Relaxed structures from a DFT study of F on O's site next to Si on Ge's site in GeO2 (P42/mnm)

They can include metastable forms, forms that only their symmetry keeps from distorting, and reference structures, such as a clean host or a free molecule. Many lattices were held, and may come from another functional. Learned potentials proposed many of the starting structures, and made any amorphous part.

A supercell with the defect (1 F, 47 Ge, 95 O and 1 Si atoms, charge +1), relaxed in r2SCAN:
144
Lattice="0 8.8233 8.6103 8.8233 0 -8.6103 0 8.8233 -8.6103" pbc="T T T"
O 7.477 7.477 -14.363
Ge 6.625 6.625 -12.908
O 7.974 9.68 -12.942
O 7.478 7.478 -11.481
Ge 4.407 8.824 -11.483
Ge 8.822 8.822 -11.495
O 5.754 10.173 -11.486
O 7.471 11.883 -11.486
Ge 8.818 13.234 -11.478
O 7.964 9.677 -10.051
O 7.978 5.261 -10.048
Ge 6.619 6.618 -10.044
O 5.261 7.978 -10.047
O 3.53 9.697 -10.036
Ge 6.619 11.023 -10.049
O 5.258 12.374 -10.048
O 7.957 14.092 -10.042
O 7.479 3.068 -8.611
Ge 4.412 4.413 -8.611
O 5.764 5.764 -8.611
O 3.068 7.479 -8.611
O 7.474 7.474 -8.611
Ge 4.415 8.829 -8.611
O 5.752 10.176 -8.611
O 7.466 11.883 -8.611
Ge 8.817 13.224 -8.611
O 7.996 0.813 -7.287
O 0.813 7.996 -7.287
Ge 6.622 2.198 -7.19
O 5.274 3.555 -7.178
O 3.555 5.274 -7.178
O 7.978 5.261 -7.174
Ge 2.198 6.622 -7.19
Ge 6.619 6.618 -7.177
O 5.261 7.978 -7.174
O 3.53 9.697 -7.185
O 7.964 9.677 -7.17
Ge 6.619 11.023 -7.172
O 5.258 12.374 -7.173
O 7.957 14.092 -7.179
Ge 6.604 15.427 -7.162
Ge 2.273 11.097 -7.108
O 5.778 1.334 -5.755
O 7.496 3.036 -5.759
O 3.062 3.062 -5.75
Ge 4.415 4.415 -5.751
O 1.334 5.778 -5.755
O 3.036 7.496 -5.759
Ge 0.005 8.828 -5.784
O 1.359 10.182 -5.762
O 5.767 5.766 -5.746
O 7.478 7.478 -5.74
Ge 4.407 8.824 -5.738
O 5.754 10.173 -5.735
O 3.084 11.907 -5.694
O 7.471 11.883 -5.735
Ge 8.818 13.234 -5.743
Ge 4.43 13.253 -5.725
O 5.763 14.586 -5.73
Ge 6.621 2.201 -4.315
O 5.28 3.56 -4.319
O 3.56 5.28 -4.319
O 7.963 5.264 -4.306
Ge 2.201 6.621 -4.315
Ge 6.625 6.625 -4.313
O 0.857 7.973 -4.332
O 5.264 7.963 -4.306
O 3.553 9.682 -4.302
O 7.974 9.68 -4.279
Ge 2.201 11.024 -4.279
Ge 6.621 11.024 -4.296
O 0.859 12.376 -4.302
O 5.28 12.383 -4.292
O 3.56 14.103 -4.292
O 7.963 14.087 -4.305
O 5.264 16.786 -4.305
O 3.084 3.084 -2.917
Ge 0.001 4.406 -2.873
Ge 4.43 4.429 -2.886
O 1.35 5.754 -2.876
O 5.763 5.763 -2.881
O 3.06 7.471 -2.875
O 7.477 7.477 -2.858
Ge 4.411 8.818 -2.867
O 1.345 10.168 -2.866
O 5.778 10.157 -2.856
O 3.062 11.885 -2.861
O 7.496 11.859 -2.852
Ge 4.415 13.238 -2.86
O 1.334 14.601 -2.856
O 5.766 14.59 -2.865
O 3.036 16.32 -2.852
Ge 2.274 2.273 -1.503
O 0.874 3.53 -1.426
O 3.551 5.258 -1.437
Ge 2.2 6.619 -1.439
Ge 6.604 6.604 -1.449
O 0.854 7.964 -1.441
O 5.268 7.956 -1.432
O 3.552 9.673 -1.436
Ge 2.206 11.029 -1.429
Ge 6.622 11.021 -1.421
O 0.85 12.375 -1.436
O 5.274 12.378 -1.432
O 3.555 14.097 -1.432
Ge 2.198 15.445 -1.421
O 7.996 9.636 -1.324
O 0.813 16.819 -1.323
F 1.329 1.329 0
O 3.04 3.04 0
Ge 0.005 4.415 0
Ge 4.427 4.427 0
O 1.353 5.752 0
O 5.763 5.763 0
O 3.06 7.466 0
O 7.465 7.465 0
Si 8.667 8.667 0
Ge 0 8.823 0
Ge 4.401 8.817 0
O 1.347 10.17 0
O 5.749 10.172 0
O 3.062 11.885 0
O 1.349 14.572 0
O 0.874 3.53 1.425
O 3.551 5.257 1.437
Ge 2.2 6.619 1.439
O 0.854 7.964 1.44
O 5.269 7.957 1.431
O 3.552 9.673 1.435
Ge 2.206 11.029 1.428
O 0.85 12.375 1.435
Ge 0.001 4.406 2.873
O 1.35 5.754 2.875
O 3.06 7.471 2.875
Ge -0.001 8.822 2.884
Ge 4.411 8.818 2.867
O 1.345 10.168 2.866
Ge 2.201 6.621 4.315
O 0.857 7.974 4.331
O 3.553 9.682 4.301
Ge 2.201 11.024 4.279
O 0.859 12.376 4.301
Ge 0.005 8.828 5.784
O 1.359 10.182 5.762
